DFT results

## BaCrSeO₆ (C2)
DFT (LDA) results
max. atomic spin moment ms: 1.732 μB

## Cr₃AgO₈ (P1̄), neutral vacancy on the chromium sublattice (VCr) (6-fold site), 36 atoms per supercell
DFT-r2SCAN results
total spin moment ms of the cell: 3 μB
max. atomic spin moment ms: 2.108 μB

## Nb₂Mo₃Si₁₀(001) surface (Fmmm), slab thickness = 11.4 Å
HSE03 results
computed bandgap energy: 0.00 eV

## BaIrGeO₆(112̄0) surface (P312), slab thickness = 5.1 Å
DFT-HSE06 results
remark: not the ground state
magnetic moment: 0.11 μ_B/atom

## TiTaV₂Ge₂ (P4mm), tantalum-site zirconium (Zr_Ta), substitution level 1/4
DFT-PBEsol results
near-Fermi-level density of states (DOS, window half-width ≈ 0.4 eV): 0.521 states/eV per atom

## YAuO (P4/nmm)
MACE-MPA-0 (machine-learned potential) results
K0: 96 GPa

## Pd₂Au₄In₃(001) surface (C2/c), slab thickness = 7.6 Å
DFT-HSE06 results
work function: 4.61 eV

## γ-GdH₃
DFT-r2SCAN results
near-Fermi-level density of states (DOS, window half-width ≈ 0.4 eV): 0.011 states/eV per atom
max. atomic spin moment ms: 6.771 μB

## Sr2MgZnBi4 (C2), neutral Mg vacancy, 32-atom cell, from the pure elements
DFT-PBEsol results
formation energy: 1.18 eV

## Zr₃Nb₃C₂N₄ (P4mm), niobium-site lead (PbNb) (site 1 of 3), substitution level 1/12
HSEsol results
near-Fermi-level density of states (DOS, window half-width ≈ 0.4 eV): 0.277 states/eV per atom

## InGa₅AlSb₇ (Cm), neutral vacancy on the antimony sublattice (VSb) (site 5 of 7), 42-atom supercell, referenced to the pure elements
DFT-r2SCAN results
remark: doubtful
formation energy: 2.08 eV

## Bi2Pt2O7 (Fd-3m), Cd substituting for Bi, 1 in 8
DFT-HSE06 results
remark: doubtful: it includes the strain energy of another functional's geometry
substitutional energy: 0.29 eV

## K₂AgCuF₆ (I4/mmm), neutral interstitial copper (Cuᵢ), 30-atom supercell, referenced to the pure elements
PET-OMat-S (machine-learned potential) results
formation energy: 0.51 eV

## In8Sn3 (C2/m), (110) surface, 4.3 Å film
HISS results
remark: doubtful
near-Fermi-level density of states (DOS, window half-width ≈ 0.2 eV): 0.390 states/eV per atom

## Ru₅Rh(112̄0) surface (P6̄m2), slab thickness = 6.7 Å
DFT-HSE06 results
work function: 4.51 eV

## ScAgZnAl(110) surface (F4̄3m), slab thickness = 6.8 Å
SevenNet-0 (machine-learned potential) results
E_surf: 1.01 J m⁻²

## Sn₆B₃O₉Br₂Cl (R3)
DD-r2SCANH results
computed bandgap energy: 4.06 eV

## PbMn2Cl6 (P-31m), (11-20) surface, 9.7 Å film
DFT-r2SCAN results
max. atomic spin moment ms: 4.563 μB

## AlB2-type BaGa₂(112̄0) surface, slab thickness = 8.7 Å
vdW-DF-cx results
work function: 2.48 eV

## Ni₄Cu₃Zn (I4/mmm)
DFT-PBEsol results
remark: doubtful
near-Fermi-level density of states (DOS, window half-width ≈ 0.2 eV): 1.231 states/eV per atom

## Y₂GeAs, (010)-oriented slab, thickness: approx. 11 Å, indexing: ordered cell, substitution: Lu for outermost Y
DFT-HSE06 results
computed bandgap energy: 0.00 eV

## HfTi4C5 (C2/m)
HISS results
computed bandgap energy: 0.00 eV

## wurtzite-stannite Cu₂ZnSiSe₄, silicon-site indium (InSi), substitution level 1/4
DFT-r2SCAN results
substitutional energy: -0.16 eV

## Hf₃Zr₃Al₂C₂ (Cm)
HSE12s results
computed bandgap energy: 0.00 eV